Simulation summary

(210) clathrate-I Ba$_4$Pt$_3$Si$_{20}$ surface
functional: DFT (r2SCAN)
surface energy γ: 1.0 J/m^2

HfZn [Pm-3m], (110) surface
functional: DFT (PBEsol)
E$_{vac}$ − E$_F$: 4.3 eV

NaV$_6$O$_{15}$ [P-1]
functional: DFT (r2SCAN)
G-modulus: 45 GPa
elastic modulus (E): 115 GPa

ZnTiN$_2$ [P-4m2]
functional: hybrid DFT (HSE06)
calculated energy gap: 2.7 eV